| compound | functional | barrier layer strain (absolute value) [%] |
|---|---|---|
| Al2AsSb on Ga3InAs4 at −1.2% strain, cation first | PBEsol | 3.70 |